Q: What does r2SCAN give for SrCa3Hf4O12 in Pm (remark: signs depend on the cell's orientation)?
A: The piezoelectric charge coefficient d31 is 0.0 pC/N, the piezoelectric charge coefficient d32 is 0.2 pC/N, the piezoelectric charge coefficient d33 is 0.1 pC/N and the piezoelectric charge coefficient d35 is -1.7 pC/N.

Q: What does r2SCAN give for CaZn3F8 in Cm, no. 8 (remark: signs depend on the cell's orientation)?
A: The piezoelectric charge coefficient d31 is 2.3 pC/N, the piezoelectric charge coefficient d32 is -2.6 pC/N, the piezoelectric charge coefficient d33 is 5.8 pC/N and the piezoelectric charge coefficient d35 is -10.5 pC/N.

Task: estimate the r2SCAN+U+rVV10 and HSE06 result for InSnVF6 in P1, no. 1 (remark: signs depend on the cell's orientation).
Answer: piezoelectric charge coefficient d31 6.1 pC/N, piezoelectric charge coefficient d32 -4.6 pC/N, piezoelectric charge coefficient d33 -2.4 pC/N, piezoelectric charge coefficient d34 -0.9 pC/N, piezoelectric charge coefficient d35 16.9 pC/N and piezoelectric charge coefficient d36 3.1 pC/N

Task: estimate the r2SCAN result for ordered Sc0.25Ga0.75N in Cm, no. 8 (remark: signs depend on the cell's orientation).
Answer: piezoelectric charge coefficient d11 -2.4 pC/N, piezoelectric charge coefficient d12 1.3 pC/N, piezoelectric charge coefficient d13 0.6 pC/N, piezoelectric charge coefficient d15 -8.1 pC/N, piezoelectric charge coefficient d24 4.9 pC/N and piezoelectric charge coefficient d26 2.5 pC/N

Q: What does r2SCAN+rVV10 and r2SCAN give for ordered AuSe0.5S0.5 in Cm, no. 8 (remark: signs depend on the cell's orientation)?
A: The piezoelectric charge coefficient d11 is -6.9 pC/N, the piezoelectric charge coefficient d12 is 1.0 pC/N, the piezoelectric charge coefficient d13 is -0.4 pC/N, the piezoelectric charge coefficient d15 is -7.3 pC/N, the piezoelectric charge coefficient d24 is -0.9 pC/N and the piezoelectric charge coefficient d26 is -27.4 pC/N.

Task: estimate the r2SCAN result for Cu2TeS3 in Cc (remark: signs depend on the cell's orientation).
Answer: piezoelectric charge coefficient d31 -1.3 pC/N, piezoelectric charge coefficient d32 0.9 pC/N, piezoelectric charge coefficient d33 10.3 pC/N and piezoelectric charge coefficient d35 29.4 pC/N

Task: estimate the r2SCAN result for Na10Be4Si4O17 in P-43m (remark: signs depend on the cell's orientation).
Answer: piezoelectric charge coefficient d14 7.5 pC/N

Task: estimate the r2SCAN result for FeSi4P4 in P1, no. 1 (remark: signs depend on the cell's orientation).
Answer: piezoelectric charge coefficient d31 0.1 pC/N, piezoelectric charge coefficient d32 -0.2 pC/N, piezoelectric charge coefficient d33 0.6 pC/N, piezoelectric charge coefficient d34 1.3 pC/N, piezoelectric charge coefficient d35 -0.8 pC/N and piezoelectric charge coefficient d36 0.3 pC/N

Task: estimate the r2SCAN+rVV10 and r2SCAN result for MgAl2Te2Se2 in P1, no. 1 (remark: signs depend on the cell's orientation).
Answer: piezoelectric charge coefficient d11 0.5 pC/N, piezoelectric charge coefficient d12 -0.6 pC/N, piezoelectric charge coefficient d13 0.5 pC/N, piezoelectric charge coefficient d14 -4.4 pC/N, piezoelectric charge coefficient d15 -0.6 pC/N and piezoelectric charge coefficient d16 0.5 pC/N

Q: What does r2SCAN give for Ga2SiS in I-42d, no. 122 (remark: signs depend on the cell's orientation)?
A: The piezoelectric charge coefficient d14 is 8.1 pC/N and the piezoelectric charge coefficient d36 is 6.3 pC/N.

Task: estimate the r2SCAN result for trirutile LiNbWO6 (remark: signs depend on the cell's orientation).
Answer: piezoelectric charge coefficient d14 -45.6 pC/N and piezoelectric charge coefficient d36 -0.9 pC/N

Task: estimate the r2SCAN result for Ag2InAsS4 in P1, no. 1 (remark: signs depend on the cell's orientation).
Answer: piezoelectric charge coefficient d21 1.3 pC/N, piezoelectric charge coefficient d22 12.3 pC/N, piezoelectric charge coefficient d23 0.3 pC/N, piezoelectric charge coefficient d24 -21.1 pC/N, piezoelectric charge coefficient d25 -3.2 pC/N and piezoelectric charge coefficient d26 -5.0 pC/N

Q: What does r2SCAN+rVV10 and r2SCAN give for Ba2BiAlSe5 in Cmc2_1, no. 36 (remark: signs depend on the cell's orientation)?
A: The piezoelectric charge coefficient d15 is 7.2 pC/N, the piezoelectric charge coefficient d24 is 0.1 pC/N, the piezoelectric charge coefficient d31 is 1.0 pC/N, the piezoelectric charge coefficient d32 is 10.2 pC/N and the piezoelectric charge coefficient d33 is -8.8 pC/N.

Q: What does r2SCAN+U and HSE06 give for ZnSc2VO6 in P1, no. 1 (remark: signs depend on the cell's orientation)?
A: The piezoelectric charge coefficient d11 is 4.1 pC/N, the piezoelectric charge coefficient d12 is -7.6 pC/N, the piezoelectric charge coefficient d13 is -4.0 pC/N, the piezoelectric charge coefficient d14 is 12.0 pC/N, the piezoelectric charge coefficient d15 is -17.9 pC/N and the piezoelectric charge coefficient d16 is -5.8 pC/N.

Q: What does r2SCAN+U and HSE06 give for Ni3FeSe4 in P-43m, no. 215 (remark: signs depend on the cell's orientation)?
A: The piezoelectric charge coefficient d21 is -0.2 pC/N, the piezoelectric charge coefficient d22 is 3.6 pC/N, the piezoelectric charge coefficient d23 is -2.5 pC/N, the piezoelectric charge coefficient d24 is -0.3 pC/N, the piezoelectric charge coefficient d25 is 10.4 pC/N and the piezoelectric charge coefficient d26 is -13.3 pC/N.

Q: What does r2SCAN+rVV10 and r2SCAN give for Cu2MoTe4 in I-42m, no. 121 (remark: signs depend on the cell's orientation)?
A: The piezoelectric charge coefficient d14 is -7.0 pC/N and the piezoelectric charge coefficient d36 is 1.4 pC/N.

Q: What does PBEsol+U give for LaIrSbO6 in P312, no. 149 (remark: signs depend on the cell's orientation)?
A: The piezoelectric charge coefficient d14 is 5.0 pC/N and the piezoelectric charge coefficient d22 is -3.4 pC/N.

Q: What does r2SCAN give for Al2CO in P-4m2, no. 115 (remark: signs depend on the cell's orientation)?
A: The piezoelectric charge coefficient d15 is 1.2 pC/N and the piezoelectric charge coefficient d31 is 2.1 pC/N.

Q: What does r2SCAN+rVV10 and r2SCAN give for Ag2WSe4 in I-42m, no. 121 (remark: signs depend on the cell's orientation)?
A: The piezoelectric charge coefficient d14 is -4.4 pC/N and the piezoelectric charge coefficient d36 is -0.3 pC/N.

Task: estimate the r2SCAN+rVV10 and r2SCAN result for ordered Hg0.25Cd0.75Te in P-43m, no. 215 (remark: signs depend on the cell's orientation).
Answer: piezoelectric charge coefficient d14 4.8 pC/N

Task: estimate the r2SCAN result for Na2SbF5 in P2_12_12_1, no. 19 (remark: signs depend on the cell's orientation).
Answer: piezoelectric charge coefficient d14 -1.3 pC/N, piezoelectric charge coefficient d25 -6.6 pC/N and piezoelectric charge coefficient d36 -7.0 pC/N

Task: estimate the r2SCAN+U and HSE06 result for melilite Sr2CoSi2O7 (remark: signs depend on the cell's orientation).
Answer: piezoelectric charge coefficient d14 1.1 pC/N and piezoelectric charge coefficient d36 -1.9 pC/N

Task: estimate the r2SCAN result for BaMg2Ga2N4 in Cm, no. 8 (remark: signs depend on the cell's orientation).
Answer: piezoelectric charge coefficient d31 0.6 pC/N, piezoelectric charge coefficient d32 -2.2 pC/N, piezoelectric charge coefficient d33 1.7 pC/N and piezoelectric charge coefficient d35 0.2 pC/N

Task: estimate the r2SCAN result for ordered FeSe1.5S0.5 in Pm, no. 6 (remark: signs depend on the cell's orientation).
Answer: piezoelectric charge coefficient d31 0.1 pC/N, piezoelectric charge coefficient d32 -0.1 pC/N, piezoelectric charge coefficient d33 -0.2 pC/N and piezoelectric charge coefficient d35 -0.5 pC/N